Calculated properties

Within DFT-PBEsol, LiNbO3-type magnesium metastannate is found to have a density ρ of 5.67 g cm⁻³ and an E_compound − E_competing phases of 3 meV per atom.

Within DFT-r2SCAN, La4Ge2Bi in I-42d, No. 122 is found to have a density ρ of 6.88 g cm⁻³, an E_compound − E_competing phases of 17 meV per atom, an E_coh per atom of 4.69 eV atom⁻¹ and a density of states at the Fermi energy of 0.67 per eV per atom.

TiTe4 in P4/mcc was studied in r2SCAN+rVV10, where its density ρ equals 6.34 g cm⁻³, its E_compound − E_competing phases equals 24 meV per atom, its E_coh per atom equals 3.46 eV atom⁻¹ and its density of states at the Fermi energy equals 0.29 per eV per atom.

Within DFT-r2SCAN, LiYO2 in P4/nmm is found to have a density ρ of 4.30 g cm⁻³, an E_compound − E_competing phases of 150 meV per atom and an E_coh per atom of 5.87 eV atom⁻¹. In the lab, LiYO2 (phase not stated) shows a density of 4.12 g/cm³.

Within DFT-r2SCAN, double perovskite barium manganese tungstate is found to have a density ρ of 7.33 g cm⁻³, an E_compound − E_competing phases of -51 meV per atom and an E_coh per atom of 6.03 eV atom⁻¹.

Ti5Te4 in I4/m (no spin) was studied in r2SCAN+rVV10, where its density ρ equals 6.49 g cm⁻³, its E_coh per atom equals 4.63 eV atom⁻¹ and its density of states at the Fermi energy equals 0.677 per eV per atom.

Within DFT-r2SCAN, YMg4Pd15 in P4/mmm, No. 123 is found to have a density ρ of 9.48 g cm⁻³, an E_compound − E_competing phases of 14 meV per atom, an E_coh per atom of 4.16 eV atom⁻¹ and a density of states at the Fermi energy of 0.86 per eV per atom.

CaMgPd in Pnma, No. 62 was studied in r2SCAN+rVV10, where its density ρ equals 4.28 g cm⁻³, its E_compound − E_competing phases equals -22 meV per atom, its E_coh per atom equals 3.40 eV atom⁻¹ and its density of states at the Fermi energy equals 0.40 per eV per atom.

Pr2Sm3Sn4 in P2_1/c, No. 14 was studied in DFT-r2SCAN, where its density ρ equals 7.27 g cm⁻³, its E_compound − E_competing phases equals -22 meV per atom and its density of states at the Fermi energy equals 0.54 per eV per atom.

Within DFT-r2SCAN, Mn2CuB2 in P4/mbm, No. 127 is found to have a density ρ of 6.92 g cm⁻³, an E_coh per atom of 4.76 eV atom⁻¹ and a density of states at the Fermi energy of 0.402 per eV per atom.

Within DFT-r2SCAN, Ti8Rh7Al15 in Imm2, No. 44 is found to have a density ρ of 5.58 g cm⁻³, an E_compound − E_competing phases of -48 meV per atom, an E_coh per atom of 5.15 eV atom⁻¹ and a density of states at the Fermi energy of 0.54 per eV per atom.

diarsenic pentaselenide in P2_1/c, No. 14 was studied in DFT-r2SCAN, where its density ρ equals 4.15 g cm⁻³, its E_compound − E_competing phases equals 41 meV per atom and its E_coh per atom equals 2.69 eV atom⁻¹. In the lab, As2Se5 (amorphous, glass) shows a density of 4.53 g/cm³.

delafossite copper tantalum nitride in R-3m, No. 166 was studied in DFT-r2SCAN, where its density ρ equals 9.14 g cm⁻³, its E_compound − E_competing phases equals 147 meV per atom and its E_coh per atom equals 6.04 eV atom⁻¹.

Within DFT-r2SCAN, Sc3AlC2 in P63/mmc is found to have a density ρ of 3.14 g cm⁻³, an E_compound − E_competing phases of 178 meV per atom, an E_coh per atom of 5.63 eV atom⁻¹ and a density of states at the Fermi energy of 0.44 per eV per atom.

Fe5Al3 in P4/mbm, No. 127 was studied in DFT-r2SCAN, where its density ρ equals 5.83 g cm⁻³, its E_compound − E_competing phases equals 154 meV per atom, its E_coh per atom equals 4.34 eV atom⁻¹ and its density of states at the Fermi energy equals 0.45 per eV per atom.

Within DFT-r2SCAN, HfCr2B2 in I4/mmm, No. 139 is found to have a density ρ of 9.48 g cm⁻³, an E_compound − E_competing phases of 135 meV per atom, an E_coh per atom of 5.65 eV atom⁻¹ and a density of states at the Fermi energy of 0.37 per eV per atom.